When Al2Mo (space group #139) is calculated with r2SCAN meta-GGA, the mass per unit volume is 5.48 g/cm³, the E_hull (compound itself excluded from the hull) is 254 meV/atom, the cohesive energy E_c is 4.38 eV per atom and the DOS at the Fermi level is 0.89 per eV per atom.
We ran r2SCAN meta-GGA on TaBa2O4 (space group #139) and found that its mass per unit volume is 7.70 g/cm³, its cohesive energy E_c is 6.39 eV per atom and its DOS at the Fermi level is 0.29 per eV per atom.
We ran r2SCAN meta-GGA on Cu3Pd2Ca (space group #65) and found that its mass per unit volume is 7.67 g/cm³, its cohesive energy E_c is 4.01 eV per atom and its DOS at the Fermi level is 0.28 per eV per atom.
We ran r2SCAN meta-GGA on CuAg2NaTe2 (space group #160) and found that its mass per unit volume is 6.36 g/cm³, its E_hull (compound itself excluded from the hull) is 63 meV/atom, its cohesive energy E_c is 2.85 eV per atom and its DOS at the Fermi level is 0.01 per eV per atom.
When CrGaO3 (space group #148) is calculated with r2SCAN meta-GGA, the mass per unit volume is 5.82 g/cm³, the E_hull (compound itself excluded from the hull) is 19 meV/atom and the cohesive energy E_c is 5.21 eV per atom.
We ran r2SCAN meta-GGA on AlRhSi (space group #11) and found that its mass per unit volume is 5.65 g/cm³, its E_hull (compound itself excluded from the hull) is 182 meV/atom and its DOS at the Fermi level is 0.41 per eV per atom.
We ran r²SCAN+U on namansilite (MnNaSi2O6) and found that its mass per unit volume is 3.59 g/cm³ and its E_hull (compound itself excluded from the hull) is -15 meV/atom. In experiments on MnNaSi2O6 (C2/c), the density is 3.51 g/cm³ (clinopyroxene).
When KCrV2O7 (space group P2/c) is calculated with r²SCAN+U, the mass per unit volume is 3.84 g/cm³ and the E_hull (compound itself excluded from the hull) is 2 meV/atom.
We ran r²SCAN0 on Ca26BaO27 (space group #225) and found that its mass per unit volume is 3.56 g/cm³.
When BiK3O4 (space group #13) is calculated with r2SCAN meta-GGA, the mass per unit volume is 4.69 g/cm³, the E_hull (compound itself excluded from the hull) is -44 meV/atom and the cohesive energy E_c is 3.46 eV per atom.
We ran r²SCAN+rVV10 on CuLiCl4 (space group #14) and found that its mass per unit volume is 2.90 g/cm³, its E_hull (compound itself excluded from the hull) is 46 meV/atom and its cohesive energy E_c is 2.92 eV per atom.
When AsS2 (space group #5) is calculated with optB86b-vdW, the mass per unit volume is 3.42 g/cm³ and the E_hull (compound itself excluded from the hull) is 3 meV/atom.
When SnLi2K2Te4 (space group #72) is calculated with r²SCAN+rVV10, the mass per unit volume is 4.02 g/cm³, the E_hull (compound itself excluded from the hull) is 11 meV/atom and the cohesive energy E_c is 3.00 eV per atom.
When wurtzite-stannite MgCu2SiS4 is calculated with r2SCAN meta-GGA, the mass per unit volume is 3.43 g/cm³, the E_hull (compound itself excluded from the hull) is 2 meV/atom and the cohesive energy E_c is 4.09 eV per atom. When it is measured, the density is 3.392 g/cm³ (orthorhombic, from X-ray cell).
We ran r2SCAN meta-GGA on V24PbSr11O72 (space group #6) and found that its mass per unit volume is 4.36 g/cm³, its E_hull (compound itself excluded from the hull) is 1 meV/atom and its cohesive energy E_c is 5.92 eV per atom.
When RhLa16Si11 (space group #81) is calculated with r2SCAN meta-GGA, the mass per unit volume is 5.41 g/cm³, the E_hull (compound itself excluded from the hull) is 21 meV/atom, the cohesive energy E_c is 5.02 eV per atom and the DOS at the Fermi level is 0.24 per eV per atom.